Computed values

| Compound | Space group | Case | Functional | Remark | Result |
|---|---|---|---|---|---|
| Ti4ON3 | Pm-3m | dilute Sb solute | DFT (r2SCAN) | it replaces Ti | enthalpy of solution at saturation 7.35 eV; solute relaxation volume 8.7 Å³ per solute atom |
| Si2N2O | Cmc21 | vacancy of O next to interstitial H | hybrid DFT (HSE06) | the atom fills the vacancy | binding energy of the complex ((Vac_{O}-H_{i})^{+} formed from Vac_{O}^{0} + H_{i}^{+}, energy released on pairing) 0.82 eV |